{"compound": "potassium silver carbonate", "space_group": "Pcca, no. 54", "method": "DFT (PBEsol)", "ε_∞ (isotropic average)": 3.598, "isotropically averaged refractive index n(λ → ∞)": 1.897}
{"compound": "Ge₅Si₇", "space_group": "Pmm2, no. 25", "method": "DFT (r2SCAN)", "remark": "doubtful", "ε_∞ (isotropic average)": 12.88, "isotropically averaged refractive index n(λ → ∞)": 3.589}
{"compound": "Ag₆CsRbTe₄", "space_group": "C2/m, no. 12", "method": "DFT (PBEsol)", "ε_∞ (isotropic average)": 5.869, "isotropically averaged refractive index n(λ → ∞)": 2.423}
{"compound": "Au₃C₆K₂Na", "space_group": "C2/m, no. 12", "method": "DFT (PBEsol)", "ε_∞ (isotropic average)": 4.470, "isotropically averaged refractive index n(λ → ∞)": 2.114}
{"compound": "La₂O₅Pb", "space_group": "Pbam, no. 55", "method": "DFT (PBEsol)", "remark": "doubtful", "ε_∞ (isotropic average)": 6.333, "isotropically averaged refractive index n(λ → ∞)": 2.517}
{"compound": "KNa₂Se₄V", "space_group": "I4̄2m, no. 121", "method": "DFT (PBEsol)", "remark": "doubtful", "ε_∞ (isotropic average)": 5.719, "isotropically averaged refractive index n(λ → ∞)": 2.391}
{"compound": "BaCaAuO2Cl", "space_group": "P2/m", "method": "DFT (PBEsol)", "ε_∞ (isotropic average)": 3.976, "isotropically averaged refractive index n(λ → ∞)": 1.994}
{"compound": "Cs2OsO4", "space_group": "I-42m", "method": "DFT (PBEsol)", "ε_∞ (isotropic average)": 2.583, "isotropically averaged refractive index n(λ → ∞)": 1.607}